Computed values

Task: estimate the GGA-PBEsol result for L10 PtV.
Answer: resistivity from phonons at 300 K (in the basal plane) 12.02 μΩ cm, resistivity from phonons at 300 K (along c) 12.17 μΩ cm, electron-phonon coupling constant λ 0.322 and electrons' mean free path at 300 K 8.657 nm

Task: estimate the r²SCAN result for AlGa2B2N5 (R3m).
Answer: density 4.770 g/cm³, mean distance to the nearest neighbour 1.706 Å, lattice constant a 2.937 Å, lattice constant c 36.09 Å and mean distance from the N site to its first shell of neighbours 1.793 Å

Q: What does vdW-DF-cx give for Mg3Au2Cu (Cmmm) (on the lattice of Mg3Ir2Cu)?
A: The density of states within about 0.2 eV of the Fermi level is 0.253 states/eV per atom.

Task: estimate the LDA result for Hf2MoN3 (Immm).
Answer: density of states within about 0.2 eV of the Fermi level 0.360 states/eV per atom